When Ag₃Ir₅S₉ (P-31m, no. 162) is calculated with r2SCAN, on the structure from HSE06, the electronic contribution to the dielectric constant (r2SCAN) is 12.97.
We ran r2SCAN, on the structure from HSE06 on LaN (F-43m) and found that its electronic contribution to the dielectric constant (r2SCAN) is 7.39.